First-principles data

Crystal; Space group; Method; Result
CsHoZnSe3; Cmcm, No. 63; r2SCAN+rVV10; "averaged Cs self-IFC 29 N/m; averaged Ho self-IFC 122 N/m; averaged Zn self-IFC 96 N/m; averaged Se self-IFC 103 N/m"
B2 CoGa; -; r2SCAN meta-GGA; "averaged Co self-IFC 145 N/m; averaged Ga self-IFC 162 N/m"
CsNiI3; P6_3/mmc, No. 194; r2SCAN+U+rVV10; "averaged Cs self-IFC 17 N/m; averaged Ni self-IFC 65 N/m; averaged I self-IFC 49 N/m"
LiLa2FeO6; R-3, No. 148; r2SCAN+U; "averaged Li self-IFC 65 N/m; averaged La self-IFC 161 N/m; averaged Fe self-IFC 506 N/m; averaged O self-IFC 171 N/m"